formula & space group & case & theory & remark & result \\
\hline
Ba2NiTe4O10Cl2 & P-1 & - & r2SCAN+U & - & first-neighbor distance r(Te–O) 1.85 Å; first-neighbor distance r(Ni–O) 2.05 Å; first-neighbor distance r(Ni–Cl) 2.48 Å; first-neighbor distance r(Ba–O) 2.70 Å \\
Mg6ZrO8 & Fm-3m & p-type conduction & HSE06 + spin-orbit coupling & - & (S²σ/τ)_max at room temperature 36 ×10¹⁰ W/(m K² s); (S²σ/τ)_max at T = 600 K 49 ×10¹⁰ W/(m K² s); (S²σ/τ)_max at T = 900 K 51 ×10¹⁰ W/(m K² s) \\
KNa2GaO3 & Pnma & - & r²SCAN & without LO-TO splitting & ω_max(Γ) 750 1/cm \\
Sr6CdHf(BO3)6 & R-3 & T/K = 300 & r²SCAN & - & upper cut-off frequency enclosing 50% of the integrated spectral thermal conductivity κ(ω) 45 1/cm; upper cut-off frequency enclosing 90% of the integrated spectral thermal conductivity κ(ω) 129 1/cm \\